compound; theory; remark; lowest-direction migration energy relative to bulk [eV]; migration barrier in the easiest direction minus the bulk's, plus the segregation energy [eV]
diffusion of the pair of substitutional P and a vacancy on Ni sites along the (011) twin boundary in MnP-type NiSi; RPBE; "not checked against measurements; a path might leave an antisite behind; the defect's lowest form includes an antisite, and might come apart"; -0.17; -0.71